Computed values

1. *C2H6 → *C2H5 + *H over Ru(10-15): rev-vdW-DF2 dTS(C-H), breaking bond 1.52 Å, imaginary frequency of the transition state (magnitude, rigid slab) 892 cm-1, net Bader charge of the adsorbate at the transition state -0.11 e, ZPE correction to the forward barrier -0.17 eV